Relaxed structures from a DFT study of these cases:
- interstitial N in Mo2C (Pbcn)
- a neutral C vacancy in Mo2C (Pbcn)
- N trapped at a vacancy of C in Mo2C (Pbcn)
- a neutral Mo vacancy in Mo2C (Pbcn)
- N trapped at a vacancy of Mo in Mo2C (Pbcn)
- N migration by the interstitial mechanism in Mo2C (Pbcn); at rest N takes a site of C and pushes that atom out

They can include metastable forms, forms that only their symmetry keeps from distorting, and reference structures, such as a clean host or a free molecule. Many lattices were held, and may come from another functional. Learned potentials proposed many of the starting structures, and made any amorphous part.

A supercell (48 C, 96 Mo and 1 N atoms), relaxed in r2SCAN:
145
Lattice="0 -6.053 -10.4277 0 -6.053 10.4277 -14.1713 -6.053 0" pbc="T T T"
C -9.446 -9.821 -9.124
C -2.353 -6.794 -9.129
Mo -10.604 -11.361 -8.232
Mo -5.947 -8.346 -8.214
Mo -1.158 -5.313 -8.235
Mo -13.009 -12.845 -7.409
Mo -8.248 -9.821 -7.405
Mo -3.564 -6.79 -7.409
C -11.805 -11.366 -6.52
C -9.446 -8.338 -6.517
C -4.723 -8.334 -6.515
C -2.363 -5.308 -6.514
Mo -10.608 -12.852 -5.63
Mo -10.645 -9.822 -5.629
Mo -5.923 -9.822 -5.629
Mo -5.882 -6.787 -5.624
Mo -1.167 -6.798 -5.639
Mo -12.971 -14.394 -4.804
Mo -13 -11.359 -4.799
Mo -8.29 -11.364 -4.806
Mo -12.942 -8.349 -4.819
Mo -8.246 -8.338 -4.801
Mo -3.525 -8.338 -4.796
Mo -3.563 -5.309 -4.789
C -11.81 -12.852 -3.915
C -7.094 -12.84 -3.917
C -14.166 -9.82 -3.921
C -9.449 -9.82 -3.911
C -4.722 -9.82 -3.912
C -0.002 -9.817 -3.914
C -7.093 -6.799 -3.916
C -2.36 -6.797 -3.91
Mo -10.646 -14.391 -3.025
Mo -10.605 -11.37 -3.027
Mo -5.904 -11.348 -3.032
Mo -10.636 -8.336 -3.023
Mo -5.926 -8.343 -3.018
Mo -1.198 -8.329 -3.025
Mo -5.899 -5.319 -3.035
Mo -1.145 -5.323 -3.025
Mo -12.973 -15.876 -2.197
Mo -13.013 -12.843 -2.199
Mo -8.294 -12.841 -2.193
Mo -12.939 -9.868 -2.2
Mo -8.25 -9.817 -2.195
Mo -3.525 -9.822 -2.196
Mo -8.285 -6.795 -2.191
Mo -3.57 -6.776 -2.2
Mo -3.579 -3.766 -2.156
C -9.446 -14.39 -1.307
C -11.799 -11.374 -1.302
C -7.099 -11.351 -1.305
C -2.357 -11.366 -1.299
N -13.97 -8.327 -1.317
C -9.444 -8.337 -1.302
C -4.719 -8.334 -1.307
C -0.002 -8.333 -1.3
C -7.091 -5.32 -1.307
C -2.361 -5.304 -1.303
C -2.353 -2.276 -1.308
Mo -1.146 -3.779 -0.476
Mo -10.644 -15.868 -0.413
Mo -10.606 -12.847 -0.417
Mo -5.907 -12.812 -0.402
Mo -10.64 -9.816 -0.409
Mo -5.922 -9.818 -0.41
Mo -1.191 -9.825 -0.412
Mo -10.594 -6.787 -0.419
Mo -5.885 -6.794 -0.413
Mo -1.148 -6.776 -0.401
Mo -5.968 -3.789 -0.379
Mo -1.142 -0.764 -0.42
Mo -12.982 -17.397 0.427
Mo -12.964 -14.393 0.41
Mo -8.256 -14.389 0.418
Mo -12.994 -11.365 0.431
Mo -8.293 -11.366 0.414
Mo -3.552 -11.353 0.416
Mo -8.245 -8.339 0.416
Mo -3.523 -8.332 0.416
Mo -8.292 -5.319 0.416
Mo -3.57 -5.321 0.417
Mo -3.582 -2.256 0.419
Mo -12.934 -8.317 0.461
C -14.168 -15.872 1.305
C -11.798 -12.851 1.309
C -7.094 -12.843 1.311
C -9.446 -9.819 1.306
C -4.72 -9.817 1.306
C -11.793 -6.79 1.31
C -7.084 -6.796 1.307
C -2.364 -6.798 1.302
C -4.73 -3.772 1.319
C -0.003 -3.766 1.304
Mo -10.648 -14.392 2.195
Mo -10.601 -11.369 2.2
Mo -5.885 -11.364 2.192
Mo -10.639 -8.339 2.194
Mo -5.923 -8.34 2.194
Mo -1.194 -8.337 2.189
Mo -5.886 -5.319 2.202
Mo -1.165 -5.299 2.173
Mo -1.206 -2.29 2.202
Mo -12.969 -15.876 3.024
Mo -13.011 -12.839 3.017
Mo -8.29 -12.846 3.024
Mo -12.968 -9.815 3.012
Mo -8.245 -9.821 3.023
Mo -3.517 -9.819 3.018
Mo -8.286 -6.798 3.022
Mo -3.557 -6.799 3.03
Mo -3.519 -3.751 3.014
C -14.169 -14.389 3.909
C -11.812 -11.365 3.911
C -7.084 -11.366 3.909
C -9.446 -8.341 3.911
C -4.723 -8.341 3.909
C -7.088 -5.312 3.913
C -2.358 -5.309 3.907
C 0.001 -2.288 3.908
Mo -10.606 -12.849 4.799
Mo -10.651 -9.821 4.797
Mo -5.924 -9.818 4.794
Mo -1.206 -9.801 4.815
Mo -5.883 -6.791 4.802
Mo -1.156 -6.789 4.798
Mo -1.204 -3.766 4.8
Mo -13.01 -11.363 5.631
Mo -8.294 -11.369 5.62
Mo -8.254 -8.336 5.625
Mo -3.519 -8.347 5.621
Mo -3.561 -5.317 5.628
C -11.805 -12.841 6.517
C -9.447 -9.819 6.512
C -4.732 -9.823 6.509
C -2.365 -6.799 6.516
Mo -10.597 -11.368 7.404
Mo -5.971 -8.349 7.379
Mo -1.143 -8.289 7.394
Mo -1.176 -5.295 7.402
Mo -12.989 -12.811 8.221
Mo -8.25 -9.819 8.23
Mo -3.58 -6.814 8.246
C -11.797 -11.354 9.119
C -4.894 -8.338 9.132

A supercell (48 C, 96 Mo and 1 N atoms), relaxed in r2SCAN:
145
Lattice="0 -6.053 -10.4277 0 -6.053 10.4277 -14.1713 -6.053 0" pbc="T T T"
C -9.446 -9.823 -9.123
C -2.359 -6.804 -9.129
Mo -10.599 -11.367 -8.227
Mo -5.944 -8.346 -8.215
Mo -1.162 -5.319 -8.238
Mo -13.008 -12.845 -7.405
Mo -8.247 -9.822 -7.406
Mo -3.566 -6.793 -7.415
C -11.805 -11.365 -6.519
C -9.447 -8.34 -6.517
C -4.722 -8.337 -6.515
C -2.365 -5.31 -6.512
Mo -10.607 -12.851 -5.628
Mo -10.646 -9.822 -5.628
Mo -5.924 -9.822 -5.628
Mo -5.883 -6.791 -5.624
Mo -1.167 -6.796 -5.635
Mo -12.971 -14.393 -4.8
Mo -13.008 -11.369 -4.806
Mo -8.294 -11.367 -4.807
Mo -12.949 -8.346 -4.819
Mo -8.246 -8.34 -4.8
Mo -3.525 -8.336 -4.795
Mo -3.565 -5.311 -4.787
C -11.812 -12.849 -3.913
C -7.095 -12.839 -3.918
C -14.164 -9.822 -3.918
C -9.447 -9.823 -3.912
C -4.722 -9.821 -3.913
C -0.003 -9.817 -3.911
C -7.095 -6.8 -3.915
C -2.358 -6.796 -3.905
Mo -10.646 -14.39 -3.024
Mo -10.602 -11.372 -3.026
Mo -5.895 -11.354 -3.03
Mo -10.64 -8.335 -3.025
Mo -5.926 -8.342 -3.018
Mo -1.203 -8.336 -3.021
Mo -5.907 -5.319 -3.036
Mo -1.145 -5.325 -3.022
Mo -1.143 -2.278 -3.015
Mo -12.973 -15.871 -2.196
Mo -13.009 -12.847 -2.191
Mo -8.296 -12.841 -2.193
Mo -12.915 -9.836 -2.222
Mo -8.248 -9.815 -2.195
Mo -3.529 -9.835 -2.193
Mo -8.289 -6.796 -2.191
Mo -3.573 -6.762 -2.198
Mo -3.567 -3.742 -2.185
C -9.447 -14.391 -1.306
C -11.8 -11.373 -1.301
C -2.361 -11.38 -1.303
C -7.098 -11.349 -1.306
C -14 -8.335 -1.302
C -9.446 -8.338 -1.301
C -4.715 -8.333 -1.309
C -0.007 -8.333 -1.298
C -7.093 -5.32 -1.306
C -2.361 -5.292 -1.304
N -2.36 -2.286 -1.303
Mo -10.644 -15.868 -0.411
Mo -10.604 -12.85 -0.415
Mo -5.915 -12.814 -0.403
Mo -10.64 -9.823 -0.408
Mo -5.919 -9.818 -0.411
Mo -1.193 -9.835 -0.413
Mo -10.597 -6.788 -0.414
Mo -5.883 -6.794 -0.416
Mo -1.149 -6.762 -0.409
Mo -5.977 -3.783 -0.385
Mo -1.154 -3.742 -0.422
Mo -1.103 -0.743 -0.403
Mo -12.998 -17.407 0.424
Mo -12.967 -14.395 0.411
Mo -8.253 -14.389 0.418
Mo -12.985 -11.372 0.429
Mo -8.292 -11.364 0.416
Mo -3.547 -11.354 0.416
Mo -12.909 -8.354 0.448
Mo -8.247 -8.336 0.417
Mo -3.519 -8.336 0.414
Mo -8.291 -5.318 0.419
Mo -3.576 -5.325 0.415
Mo -3.578 -2.277 0.409
C -11.798 -12.853 1.308
C -7.095 -12.843 1.313
C -14.159 -9.829 1.31
C -9.444 -9.818 1.31
C -4.718 -9.817 1.304
C 0.001 -9.821 1.306
C -11.797 -6.786 1.312
C -7.08 -6.796 1.306
C -2.364 -6.796 1.298
C -4.729 -3.769 1.312
Mo -10.646 -14.393 2.193
Mo -10.599 -11.369 2.2
Mo -5.884 -11.364 2.191
Mo -10.637 -8.336 2.197
Mo -5.921 -8.34 2.194
Mo -1.196 -8.336 2.188
Mo -5.885 -5.316 2.2
Mo -1.156 -5.311 2.18
Mo -1.2 -2.29 2.198
Mo -12.969 -15.875 3.022
Mo -13.009 -12.844 3.017
Mo -8.29 -12.848 3.024
Mo -12.97 -9.822 3.03
Mo -8.245 -9.821 3.024
Mo -3.517 -9.819 3.019
Mo -8.285 -6.798 3.021
Mo -3.555 -6.796 3.029
Mo -3.514 -3.748 3.01
C -11.81 -11.367 3.912
C -7.083 -11.367 3.909
C -9.446 -8.339 3.91
C -4.722 -8.339 3.908
C 0 -8.337 3.908
C -7.088 -5.312 3.913
C -2.357 -5.309 3.905
C 0.001 -2.286 3.913
Mo -10.603 -12.848 4.797
Mo -10.648 -9.822 4.797
Mo -5.923 -9.822 4.791
Mo -1.207 -9.801 4.811
Mo -5.885 -6.792 4.798
Mo -1.155 -6.793 4.809
Mo -1.204 -3.767 4.802
Mo -13.009 -11.364 5.63
Mo -8.294 -11.369 5.621
Mo -8.256 -8.336 5.624
Mo -3.521 -8.343 5.623
Mo -3.559 -5.319 5.632
C -11.798 -12.843 6.508
C -9.448 -9.819 6.511
C -4.734 -9.829 6.511
C -2.362 -6.804 6.522
Mo -10.6 -11.364 7.406
Mo -5.983 -8.355 7.373
Mo -1.174 -5.301 7.405
Mo -12.977 -12.814 8.224
Mo -8.253 -9.823 8.229
Mo -3.618 -6.796 8.224
C -11.795 -11.349 9.127
C -4.892 -8.334 9.123

A supercell (48 C, 96 Mo and 1 N atoms), relaxed in r2SCAN:
145
Lattice="0 -6.053 -10.4277 0 -6.053 10.4277 -14.1713 -6.053 0" pbc="T T T"
C -9.445 -9.823 -9.122
C -2.356 -6.79 -9.126
Mo -10.602 -11.365 -8.228
Mo -5.945 -8.348 -8.213
Mo -1.156 -5.317 -8.233
Mo -13.009 -12.845 -7.406
Mo -8.246 -9.821 -7.406
Mo -3.567 -6.787 -7.416
C -11.805 -11.365 -6.519
C -9.447 -8.341 -6.517
C -4.72 -8.336 -6.514
C -2.364 -5.31 -6.515
Mo -10.61 -12.853 -5.63
Mo -10.648 -9.821 -5.628
Mo -5.923 -9.824 -5.627
Mo -5.881 -6.791 -5.623
Mo -1.167 -6.8 -5.638
Mo -12.973 -14.392 -4.8
Mo -13.01 -11.371 -4.809
Mo -8.292 -11.365 -4.806
Mo -12.949 -8.348 -4.821
Mo -8.247 -8.341 -4.801
Mo -3.526 -8.337 -4.792
Mo -3.563 -5.31 -4.789
C -14.17 -15.875 -3.911
C -11.811 -12.85 -3.913
C -7.097 -12.84 -3.919
C -14.166 -9.824 -3.923
C -9.448 -9.823 -3.912
C -4.718 -9.82 -3.905
C -7.093 -6.801 -3.914
C -2.358 -6.797 -3.908
Mo -10.649 -14.394 -3.023
Mo -10.605 -11.373 -3.024
Mo -5.907 -11.351 -3.031
Mo -10.642 -8.338 -3.024
Mo -5.929 -8.344 -3.018
Mo -1.194 -8.33 -3.023
Mo -5.899 -5.32 -3.034
Mo -1.149 -5.323 -3.021
Mo -1.144 -2.252 -3.027
Mo -12.967 -15.873 -2.193
Mo -13.01 -12.848 -2.192
Mo -8.297 -12.843 -2.194
Mo -12.925 -9.838 -2.224
Mo -8.251 -9.815 -2.195
Mo -3.522 -9.834 -2.191
Mo -8.287 -6.794 -2.191
Mo -3.569 -6.78 -2.199
Mo -3.569 -3.754 -2.168
C -9.446 -14.391 -1.306
C -11.803 -11.373 -1.3
C -7.104 -11.351 -1.306
N -2.361 -11.357 -1.304
C -14.002 -8.333 -1.304
C -9.447 -8.338 -1.3
C -4.716 -8.341 -1.312
C -0.006 -8.34 -1.295
C -7.09 -5.32 -1.307
C -2.361 -5.302 -1.303
C -2.361 -2.26 -1.303
Mo -10.643 -15.868 -0.411
Mo -10.607 -12.848 -0.416
Mo -5.914 -12.811 -0.402
Mo -10.642 -9.822 -0.409
Mo -5.926 -9.82 -0.414
Mo -1.2 -9.834 -0.416
Mo -10.597 -6.79 -0.413
Mo -5.883 -6.796 -0.414
Mo -1.154 -6.779 -0.407
Mo -5.969 -3.784 -0.383
Mo -1.153 -3.755 -0.439
Mo -1.118 -0.772 -0.424
Mo -12.987 -17.404 0.424
Mo -12.965 -14.398 0.411
Mo -8.252 -14.391 0.417
Mo -12.994 -11.373 0.428
Mo -8.295 -11.366 0.416
Mo -3.548 -11.331 0.425
Mo -12.921 -8.349 0.449
Mo -8.245 -8.341 0.417
Mo -3.529 -8.33 0.416
Mo -8.288 -5.32 0.418
Mo -3.574 -5.323 0.414
Mo -3.579 -2.252 0.421
C -11.801 -12.854 1.308
C -7.096 -12.845 1.311
C -14.16 -9.827 1.315
C -9.447 -9.82 1.309
C -4.723 -9.822 1.304
C -0.004 -9.82 1.298
C -11.797 -6.787 1.312
C -7.082 -6.797 1.306
C -2.364 -6.797 1.301
C -4.728 -3.771 1.316
Mo -10.647 -14.393 2.195
Mo -10.601 -11.371 2.199
Mo -5.887 -11.367 2.19
Mo -10.639 -8.338 2.197
Mo -5.921 -8.339 2.193
Mo -1.197 -8.337 2.185
Mo -5.884 -5.318 2.202
Mo -1.16 -5.31 2.182
Mo -1.198 -2.285 2.191
Mo -12.971 -15.877 3.02
Mo -13.013 -12.844 3.016
Mo -8.29 -12.848 3.023
Mo -12.972 -9.822 3.03
Mo -8.245 -9.823 3.023
Mo -3.518 -9.823 3.016
Mo -8.284 -6.8 3.023
Mo -3.557 -6.8 3.031
Mo -3.518 -3.751 3.013
C -11.809 -11.37 3.911
C -7.085 -11.369 3.91
C -9.447 -8.341 3.911
C -4.72 -8.342 3.91
C -0.002 -8.336 3.907
C -7.089 -5.312 3.913
C -2.359 -5.31 3.908
C -0.003 -2.288 3.91
Mo -10.603 -12.848 4.798
Mo -10.649 -9.823 4.798
Mo -5.922 -9.822 4.792
Mo -1.205 -9.804 4.808
Mo -5.885 -6.793 4.799
Mo -1.156 -6.786 4.809
Mo -1.204 -3.77 4.805
Mo -13.007 -11.368 5.631
Mo -8.293 -11.371 5.622
Mo -8.255 -8.338 5.625
Mo -3.524 -8.338 5.63
Mo -3.566 -5.317 5.627
C -11.798 -12.845 6.51
C -9.447 -9.82 6.512
C -4.734 -9.826 6.507
C -2.366 -6.791 6.519
Mo -10.599 -11.367 7.405
Mo -5.972 -8.349 7.373
Mo -1.175 -5.277 7.395
Mo -12.98 -12.811 8.223
Mo -8.252 -9.822 8.23
Mo -3.605 -6.825 8.245
C -11.79 -11.351 9.127
C -4.891 -8.333 9.126

A supercell (47 C, 96 Mo and 1 N atoms), relaxed in r2SCAN:
144
Lattice="0 -6.053 -10.4277 0 -6.053 10.4277 -14.1713 -6.053 0" pbc="T T T"
C -9.447 -9.821 -9.125
C -2.361 -6.792 -9.125
Mo -10.611 -11.363 -8.233
Mo -5.924 -8.338 -8.235
Mo -1.161 -5.31 -8.234
Mo -13.011 -12.847 -7.405
Mo -8.247 -9.82 -7.408
Mo -3.561 -6.794 -7.407
C -11.815 -11.365 -6.51
C -9.449 -8.339 -6.518
C -4.723 -8.337 -6.517
C -2.365 -5.308 -6.517
Mo -10.608 -12.843 -5.628
Mo -10.644 -9.819 -5.626
Mo -5.922 -9.819 -5.628
Mo -5.885 -6.792 -5.628
Mo -1.167 -6.796 -5.627
Mo -1.197 -3.79 -5.638
Mo -12.973 -14.388 -4.801
Mo -13.014 -11.36 -4.798
Mo -8.285 -11.365 -4.802
Mo -12.982 -8.322 -4.776
Mo -8.247 -8.336 -4.802
Mo -3.522 -8.337 -4.801
Mo -3.566 -5.311 -4.797
C -11.812 -12.842 -3.917
C -7.085 -12.847 -3.911
C -9.443 -9.819 -3.911
C -4.723 -9.82 -3.91
C 0 -9.821 -3.911
C -7.086 -6.794 -3.911
C -2.359 -6.789 -3.905
N 0 -3.775 -3.911
Mo -10.649 -14.391 -3.022
Mo -10.605 -11.364 -3.025
Mo -5.885 -11.365 -3.021
Mo -10.645 -8.341 -3.021
Mo -5.925 -8.339 -3.021
Mo -1.198 -8.335 -3.021
Mo -5.886 -5.312 -3.021
Mo -1.157 -5.307 -3.023
Mo -12.97 -15.874 -2.195
Mo -13.004 -12.849 -2.195
Mo -8.287 -12.845 -2.195
Mo -12.975 -9.843 -2.184
Mo -8.245 -9.818 -2.194
Mo -3.523 -9.819 -2.194
Mo -8.287 -6.791 -2.195
Mo -3.564 -6.789 -2.195
Mo -3.527 -3.766 -2.197
C -14.169 -14.391 -1.304
C -9.448 -14.39 -1.305
C -11.806 -11.361 -1.305
C -7.086 -11.364 -1.304
C -2.361 -11.362 -1.304
C -9.447 -8.336 -1.305
C -4.722 -8.336 -1.305
C -7.086 -5.311 -1.303
C -2.356 -5.312 -1.312
C -0.003 -2.289 -1.308
Mo -10.649 -15.871 -0.413
Mo -10.61 -12.847 -0.416
Mo -5.885 -12.845 -0.414
Mo -10.647 -9.817 -0.416
Mo -5.925 -9.818 -0.415
Mo -1.199 -9.818 -0.413
Mo -10.609 -6.792 -0.413
Mo -5.885 -6.792 -0.414
Mo -1.161 -6.794 -0.417
Mo -5.924 -3.767 -0.414
Mo -1.205 -3.764 -0.414
Mo -1.167 -0.749 -0.422
Mo -13.01 -17.42 0.413
Mo -12.97 -14.39 0.415
Mo -8.248 -14.391 0.413
Mo -13.01 -11.363 0.411
Mo -8.286 -11.364 0.413
Mo -3.561 -11.363 0.413
Mo -12.968 -8.342 0.402
Mo -8.245 -8.338 0.412
Mo -3.52 -8.339 0.411
Mo -8.288 -5.313 0.413
Mo -3.56 -5.31 0.41
Mo -3.523 -2.284 0.413
C -11.81 -12.845 1.303
C -7.086 -12.846 1.303
C -9.447 -9.818 1.303
C -4.724 -9.818 1.302
C 0.001 -9.819 1.304
C -11.812 -6.794 1.303
C -7.085 -6.793 1.303
C -2.359 -6.794 1.302
C -4.724 -3.768 1.303
C -0.001 -3.765 1.301
Mo -10.648 -14.391 2.192
Mo -10.61 -11.363 2.192
Mo -5.885 -11.364 2.193
Mo -10.651 -8.339 2.194
Mo -5.926 -8.339 2.193
Mo -1.203 -8.342 2.202
Mo -5.883 -5.313 2.192
Mo -1.161 -5.313 2.192
Mo -1.201 -2.284 2.19
Mo -12.966 -15.87 3.019
Mo -13.005 -12.855 3.028
Mo -8.286 -12.845 3.019
Mo -12.972 -9.819 3.018
Mo -8.246 -9.818 3.02
Mo -3.524 -9.817 3.021
Mo -8.287 -6.792 3.019
Mo -3.562 -6.792 3.018
Mo -3.522 -3.765 3.018
C -14.168 -14.395 3.913
C -11.81 -11.362 3.909
C -7.085 -11.364 3.909
C -9.449 -8.336 3.91
C -4.724 -8.336 3.91
C -7.085 -5.311 3.909
C -2.364 -5.311 3.908
C -0.002 -2.285 3.909
Mo -10.611 -12.847 4.798
Mo -10.648 -9.82 4.799
Mo -5.926 -9.819 4.799
Mo -5.884 -6.791 4.8
Mo -1.16 -6.795 4.797
Mo -1.201 -3.768 4.8
Mo -13.015 -11.37 5.621
Mo -8.286 -11.365 5.626
Mo -8.247 -8.339 5.626
Mo -3.526 -8.341 5.626
Mo -3.563 -5.313 5.627
C -11.809 -12.848 6.515
C -9.448 -9.82 6.516
C -4.729 -9.819 6.517
C -2.363 -6.794 6.518
Mo -10.608 -11.366 7.406
Mo -5.924 -8.336 7.407
Mo -1.189 -8.321 7.381
Mo -1.156 -5.317 7.412
Mo -13.011 -12.848 8.236
Mo -8.249 -9.819 8.233
Mo -3.56 -6.794 8.235
C -11.808 -11.364 9.125
C -4.722 -8.339 9.123

A supercell (48 C, 95 Mo and 1 N atoms), relaxed in r2SCAN:
144
Lattice="0 -6.053 -10.4277 0 -6.053 10.4277 -14.1713 -6.053 0" pbc="T T T"
C -9.446 -9.82 -9.124
C -2.314 -6.819 -9.142
Mo -10.61 -11.36 -8.239
Mo -5.947 -8.35 -8.211
Mo -1.17 -5.374 -8.242
Mo -13.021 -12.842 -7.43
Mo -8.251 -9.829 -7.405
Mo -3.573 -6.779 -7.418
C -11.816 -11.368 -6.529
C -9.454 -8.341 -6.516
C -4.721 -8.334 -6.513
C -2.358 -5.313 -6.527
Mo -10.602 -12.844 -5.631
Mo -10.646 -9.828 -5.63
Mo -5.926 -9.82 -5.629
Mo -5.89 -6.793 -5.62
Mo -1.164 -6.806 -5.629
Mo -12.967 -14.393 -4.795
Mo -13.012 -11.376 -4.814
Mo -8.289 -11.367 -4.804
Mo -12.951 -8.343 -4.814
Mo -8.25 -8.338 -4.803
Mo -3.53 -8.332 -4.787
Mo -3.559 -5.307 -4.792
C -14.168 -15.871 -3.909
C -11.808 -12.847 -3.916
C -7.083 -12.841 -3.91
C -9.447 -9.821 -3.91
C -4.721 -9.822 -3.914
C -7.096 -6.798 -3.914
C -2.363 -6.793 -3.905
C 0.001 -3.774 -3.931
Mo -10.645 -14.391 -3.019
Mo -10.597 -11.373 -3.02
Mo -5.893 -11.347 -3.027
Mo -10.639 -8.33 -3.03
Mo -5.934 -8.346 -3.014
Mo -1.198 -8.33 -3.029
Mo -5.913 -5.315 -3.041
Mo -1.146 -5.328 -3.023
Mo -1.139 -2.29 -2.982
Mo -12.981 -15.879 -2.185
Mo -13.004 -12.851 -2.192
Mo -8.294 -12.836 -2.194
Mo -12.91 -9.836 -2.249
Mo -8.247 -9.817 -2.193
Mo -3.531 -9.826 -2.19
Mo -8.288 -6.795 -2.186
Mo -3.569 -6.763 -2.194
Mo -3.56 -3.741 -2.168
C -9.441 -14.385 -1.306
C -11.809 -11.37 -1.297
C -7.09 -11.351 -1.301
C -2.31 -11.388 -1.29
C -14.011 -8.326 -1.314
C -9.449 -8.339 -1.303
C -4.719 -8.33 -1.307
C -0.009 -8.331 -1.299
C -7.086 -5.311 -1.304
C -2.36 -5.293 -1.302
N -2.365 -2.304 -1.309
Mo -1.159 -3.721 -0.455
Mo -10.644 -15.867 -0.409
Mo -10.611 -12.851 -0.417
Mo -5.896 -12.815 -0.402
Mo -10.655 -9.818 -0.407
Mo -5.92 -9.815 -0.404
Mo -1.219 -9.827 -0.42
Mo -10.594 -6.789 -0.418
Mo -5.881 -6.788 -0.413
Mo -1.157 -6.773 -0.41
Mo -5.968 -3.778 -0.382
Mo -12.914 -17.358 0.447
Mo -12.979 -14.397 0.418
Mo -8.252 -14.387 0.419
Mo -12.998 -11.366 0.434
Mo -8.29 -11.36 0.416
Mo -3.503 -11.374 0.41
Mo -12.92 -8.363 0.383
Mo -8.247 -8.339 0.417
Mo -3.51 -8.344 0.411
Mo -8.289 -5.319 0.42
Mo -3.576 -5.32 0.419
Mo -3.516 -2.245 0.418
C -11.806 -12.851 1.307
C -7.093 -12.843 1.311
C -0.032 -9.853 1.295
C -9.451 -9.816 1.31
C -4.697 -9.839 1.294
C -11.814 -6.803 1.292
C -7.073 -6.797 1.306
C -2.367 -6.794 1.304
C -4.71 -3.744 1.307
C -0.009 -3.747 1.3
Mo -10.649 -14.387 2.193
Mo -10.6 -11.367 2.203
Mo -5.887 -11.362 2.191
Mo -10.637 -8.331 2.198
Mo -5.92 -8.347 2.191
Mo -1.199 -8.341 2.187
Mo -5.881 -5.308 2.194
Mo -1.154 -5.316 2.189
Mo -1.23 -2.296 2.222
Mo -12.974 -15.871 3.008
Mo -13.014 -12.84 3.018
Mo -8.292 -12.85 3.025
Mo -12.984 -9.816 3.02
Mo -8.246 -9.824 3.023
Mo -3.519 -9.815 3.021
Mo -8.273 -6.803 3.021
Mo -3.555 -6.795 3.033
Mo -3.51 -3.736 3.014
C -11.809 -11.364 3.909
C -7.081 -11.368 3.909
C -14.16 -8.338 3.916
C -9.447 -8.338 3.909
C -4.722 -8.341 3.909
C 0.001 -8.335 3.906
C -7.082 -5.315 3.912
C -2.363 -5.307 3.913
Mo -10.611 -12.852 4.807
Mo -10.646 -9.823 4.795
Mo -5.923 -9.819 4.798
Mo -1.208 -9.802 4.803
Mo -5.876 -6.789 4.804
Mo -1.155 -6.793 4.808
Mo -1.206 -3.768 4.806
Mo -13.011 -11.355 5.622
Mo -8.296 -11.369 5.619
Mo -8.252 -8.33 5.625
Mo -3.512 -8.341 5.624
Mo -3.557 -5.326 5.644
C -11.829 -12.842 6.532
C -9.447 -9.815 6.511
C -4.723 -9.829 6.514
C -2.351 -6.808 6.546
Mo -10.607 -11.358 7.403
Mo -5.971 -8.355 7.384
Mo -1.174 -5.304 7.422
Mo -13.031 -12.819 8.231
Mo -8.25 -9.817 8.227
Mo -3.54 -6.766 8.297
C -11.8 -11.362 9.118
C -4.87 -8.323 9.131
